At the mBEEF level, neutral interstitial oxygen (O(i)) in Cr7Se8 (C2/m) (30 atoms per supercell) shows a density of states N(E) averaged over approximately EF ± 0.4 eV of 0.445 states/eV per atom, a spin polarisation of the electronic states near the Fermi level of 3.79 %, a total spin magnetic moment of the cell of 7.063 Bohr magnetons and a highest spin moment of any atom of 3.716 Bohr magnetons.

At the rVV10 level, W2NbTaS8 (P-6m2) shows a density of states N(E) averaged over approximately EF ± 0.4 eV of 0.373 states/eV per atom.